We ran PET-MAD-S 1.6 (machine-learned potential) on tetragonal LiSrN (space group P4₂/mmc, #131) and found that its isotropic shear modulus μ (Hill approximation) is 30.98 GPa, its Hill Young's modulus EH is 78.34 GPa, its c11 is 115.1 GPa, its c12 is 19.23 GPa, its c13 is 30.69 GPa and its c33 is 107.1 GPa.
We ran GGA-PBEsol on Al2PAs (space group P-4m2) and found that its isotropic shear modulus μ (Hill approximation) is 42.32 GPa, its Hill Young's modulus EH is 107.8 GPa, its c11 is 144.4 GPa, its c12 is 33.82 GPa and its c13 is 60.11 GPa.
We ran GFN1-xTB (tight binding) on trigonal CSi₃ (space group P3m1, #156) and found that its isotropic shear modulus μ (Hill approximation) is 63.36 GPa, its Hill Young's modulus EH is 160.7 GPa, its c11 is 192.6 GPa, its c12 is 61.09 GPa, its c13 is 66.67 GPa and its c33 is 282.1 GPa.
We ran PET-OMat-S (machine-learned potential) on ScCd (space group Pm-3m) (on the lattice of ScAg) and found that its isotropic shear modulus μ (Hill approximation) is 40.30 GPa, its Hill Young's modulus EH is 106.0 GPa, its c11 is 118.8 GPa, its c12 is 83.92 GPa, its c44 is 69.90 GPa and its Poisson's ratio (Voigt–Reuss–Hill average) is 0.315.
When Sr2MnFeO6 (space group P4/mmm) is calculated with SevenNet-l3i5 (machine-learned potential), the isotropic shear modulus μ (Hill approximation) is 63.49 GPa, the Hill Young's modulus EH is 159.7 GPa, the c11 is 173.1 GPa, the c12 is 64.93 GPa, the c13 is 84.18 GPa and the c33 is 176.5 GPa.
We ran GFN1-xTB (tight binding) on trigonal Ge₁₁Si (space group P3m1, #156) and found that its isotropic shear modulus μ (Hill approximation) is 33.11 GPa, its Hill Young's modulus EH is 85.66 GPa, its c11 is 116.7 GPa, its c12 is 48.21 GPa, its c13 is 42.92 GPa and its c33 is 121.6 GPa.
We ran PBEsol+U on half-Heusler ScNiBi (space group F-43m, #216) and found that its isotropic shear modulus μ (Hill approximation) is 58.30 GPa, its Hill Young's modulus EH is 146.9 GPa, its c11 is 190.5 GPa, its c12 is 57.90 GPa, its c44 is 53.51 GPa and its Poisson's ratio (Voigt–Reuss–Hill average) is 0.260.
We ran PET-OMat-S (machine-learned potential) on orthorhombic ordered Ta₀.₅Nb₀.₅Bi (space group Imm2, #44) and found that its isotropic shear modulus μ (Hill approximation) is 36.66 GPa, its Hill Young's modulus EH is 99.01 GPa, its Poisson's ratio (Voigt–Reuss–Hill average) is 0.350, its longitudinal sound velocity vl (polycrystalline) is 3.598 km/s, its polycrystalline transverse sound velocity is 1.727 km/s and its ΘD (elastic) is 202.2 K.